First-principles data

We ran PBEsol on Al1 Mo7 (Cmmm, No. 65) and found that its near-Fermi-level density of states (DOS, window half-width ≈ 0.2 eV) is 0.749 states/eV per atom, its VRH shear modulus G is 96.29 GPa, its E_VRH is 256.5 GPa, its ν_VRH is 0.332, its polycrystalline P-wave velocity is 6.325 km s⁻¹ and its polycrystalline transverse sound velocity is 3.174 km s⁻¹.
We ran PBEsol on Ag3 Bi2 Fr1 Rb2 (R-3m, No. 166) and found that its electron band mass is 0.24 mₑ.
We ran PBEsol on Be2 S1 Te1 (I-42d, No. 122) (+3.6% biaxial strain parallel to (001), zero out-of-plane strain) (remark: without LO-TO splitting) and found that its ω_max(Γ) is 547 cm⁻¹.
When La2CuAl3 (Cm) is calculated with r2SCAN (remark: doubtful), the room-temperature resistivity is 67.9 μΩ cm.
We ran PET-OMat-S+D3(BJ) (machine-learned potential) on Pt1 S3 Se3 Sn2 (P3m1, No. 156) (+1.2% uniaxial deformation along [0001]) and found that its wavenumber of the lowest-lying optical phonon at the Brillouin zone centre (negative if imaginary) is 25.64 cm⁻¹.
When NiSn2 (Fm-3m) is calculated with HISS, the polycrystalline P-wave velocity is 4.297 km s⁻¹, the polycrystalline transverse sound velocity is 2.189 km s⁻¹ and the θ_D^el is 271.1 K.
When Mo1 Ru1 Ti2 (Fm-3m, No. 225) is calculated with LDA, the average volume per atom is 14.3 Å³ per atom.
We ran HSE06 on Cd4MgSe2Te3 (R3m) and found that its calculated VBM–CBM gap is 1.14 eV.
When Ag1 Cu2 Ir3 Sc6 (Immm, No. 71) is calculated with r2SCAN, the theoretical density is 8.732 g/cm^3, the mean NN distance is 2.777 Å, the a is 4.598 Å, the lattice parameter b is 6.490 Å, the c-axis lattice parameter is 13.78 Å and the mean separation ⟨d⟩ between copper and its 8 closest neighbors is 2.795 Å.
We ran HSE06 on CsScTe2 (P63/mmc) and found that its calculated VBM–CBM gap is 1.65 eV.
When Li1 Na1 O1 (F-43m, No. 216) is calculated with HISS, the average volume per atom is 11.1 Å³ per atom.
We ran RS-DDH on Br1 I2 Sc1 (Cm, No. 8) and found that its calculated VBM–CBM gap is 4.65 eV.
When Mg3 Se1 Te3 Zn1 (Cm, No. 8) is calculated with MACE-MPA-0 (machine-learned potential) (remark: without LO-TO splitting), the ω_max(Γ) is 266 cm⁻¹.
We ran PBEsol on As1 Ge1 Na1 (P6_3mc, No. 186) and found that its wavenumber of the lowest-lying optical phonon at the Brillouin zone centre (negative if imaginary) is 40.30 cm⁻¹.
We ran GLLB-SC on Cd5 Hg1 Se8 Zn2 (P3m1, No. 156) and found that its calculated minimum direct band gap is 0.861 eV.
We ran HISS on As1 Mg1 Sc1 Y2 (P4/mmm, No. 123) and found that its incompressibility is 59 GPa.